Task: estimate the transition-state theory on optB88-vdW//r2SCAN+rVV10 (no better than guessing on published processes) result for the initial uptake of Si2H6 with no inhibitor on bare Si(100), with buckled dimers (p(2×2)) versus dried amorphous SiO2, with strained, exposed Si and 1.4 free OH per nm² (partial pressure of the precursor: 10 Pa) (remark: r2SCAN+rVV10 missed its lab check on sticking probabilities; first steps on ideal surfaces, not a film's selectivity; one patch of a glass that a learned potential made; the slab has a lower form; this approach missed its lab check on selectivity; uptake on dried SiO2 may be too low).
Answer: log10 of the uptake rate on bare Si over that on dried SiO2 (400 °C) 3.3